GGA-PBE run on (100) PbSi2Ge3 surface in I-4m2, #119, 8.2-Å-thick slab finished: mean distance to the nearest neighbour = 2.541 Å, distance between the film's outermost nuclei = 6.618 Å, shortest distance between two atoms = 2.416 Å
r²SCAN run on C11b tungsten disilicide finished: density of states within about 0.4 eV of the Fermi level = 0.101 states/eV per atom
PBE+D3(BJ) run on In2SeS in Cm, #8, two-dimensional structure, number of layers: 1 (remark: doubtful) finished: electron affinity = 4.40 eV
GGA-PBEsol run on GaTlZnO4 in R3m, #160, neutral oxygen vacancy defect (next to 1 Zn), 28-atom simulation cell finished: computed widest gap near the Fermi level = 1.216 eV, computed gap between filled and empty levels = 1.216 eV